compound	case	theory	remark	result
surface step Ni(CH2CHCH2)* + H* → Ni* + CH3CHCH2* on the Ni/Si-terminated NiSi(111) surface	-	harmonic transition-state theory on rev-vdW-DF2	this method missed its lab check on barriers; the saddle is only one stage's, and another may be higher; DFT didn't follow the whole path	log10 of the forward rate constant in site⁻¹ s⁻¹ at 200 °C and unit coverages 0.2; log10 of the forward rate constant in site⁻¹ s⁻¹ at 300 °C and unit coverages 2.5; log10 of the forward rate constant in site⁻¹ s⁻¹ at 400 °C and unit coverages 4.2; 300 °C reverse rate constant per site at unit coverages, log10(k/s⁻¹) 3.5
δ-Al3Pd2	r2SCAN structure	PBEsol + Boltzmann transport with a constant mean free path	not checked against measurements	transverse orbital magnetoresistance Δρ/ρ at Bλ = 100 T nm (averaged over three axes) 0.92 %; transverse orbital magnetoresistance Δρ/ρ at Bλ = 1000 T nm (averaged over three axes) 28 %; three-axis-averaged longitudinal orbital magnetoresistance at Bλ = 100 T·nm 0.40 %; three-axis-averaged longitudinal orbital magnetoresistance at Bλ = 1000 T·nm 7.9 %
Y-substituted polar orthorhombic ZrO2 with Y on 6.25% of cation sites, having compensating vacancies on 1.56% and uncompensated vacancies on 3.12% of its O sites	stress-free, one quasi-random Zr30Y2O61 cell	r²SCAN	not checked against measurements	tr(ε^S)/3 (static, relative) 26.5; mean electronic dielectric constant 5.36; static dielectric constant for E ∥ a (long axis), clamped cell 22.2; clamped static relative permittivity along b 27.7; clamped static relative permittivity along the polar axis c 29.5
zinc blende GaN with Ca on 25% of the cation sites and Si on 25% of the cation sites	stress-free, one quasi-random Ga24Ca12Si12N48 cell	r2SCAN+rVV10	-	effective coordination number (ECN) of Ga 3.7; mean bond length at Ga sites 1.950 Å; effective coordination number (ECN) of Si 3.8; mean bond length at Si sites 1.770 Å; effective coordination number (ECN) of Ca 3.9; mean bond length at Ca sites 2.251 Å
interstitial Ga inside the layer in free-standing monolayer GaSe	-	rev-vdW-DF2	-	stable charge state at midgap Fermi level 1 e
aqueous-phase ligand substitution [Ba(H2O)9]²⁺ + C2H3O2⁻ → [Ba(C2H3O2)(H2O)7]⁺ + 2 H2O	ligand, in any protonation state: acetate	r2SCAN-D4/SMD//B3LYP-D4 with no outer waters	the same calculation in ωB97M-V/SMD missed its lab check; the method's mean absolute error on like measurements is 8.8 log units	log10 of the complex formation constant at 25 °C 3.8
methyl-terminated amorphous SiO2 with residual OH (2.8 Si-CH3 and 1.4 OH per nm²), a model of SiOCH	reaction O-H* + BuCHCH2 → O-(BuCHCH2·H)* (BuCHCH2 = 1-hexene), 1.45 nm² cell	ωB97M-V//r2SCAN+rVV10	r2SCAN+rVV10 missed its lab check on barriers; one patch of a glass that a learned potential made; the slab may have a lower form	activation barrier relative to the adsorbed state 2.03 eV; ETS − E(separated reactants) 1.33 eV
amorphous InGaZnO4 quenched at 3 K/ps	O atom (of a hydroxyl; neighbours Zn at 1.94 Å (which has 4 O), In at 2.11 Å (5 O); H at 0.990 Å; 0.99 Å from the defect) at interstitial H (charge +1; as a hydroxyl; nearest metals Zn at 2.5 Å, In at 2.6 Å, Ga at 2.9 Å, Zn at 2.9 Å and Zn at 3.1 Å)	r²SCAN	such values missed their lab check; a learned potential made the glass; includes a lasting rearrangement of the glass	¹⁷O NMR quadrupolar coupling parameter C_Q -4.58 MHz; quadrupole asymmetry parameter η 0.46